Simulation summary

## bcc iron, Ni at a substitutional site, substituted fraction x = 1/32
DFT (PBEsol) results
remark: doubtful
M_tot per cell: 67.69 Bohr magnetons

## monoclinic HfSnS₂Se₂ in #10, freestanding sheet, 1 ML
HSEsol results
remark: doubtful: the run may have ended in a false, metastable or unconverged electronic or spin state
electron work function: 6.36 eV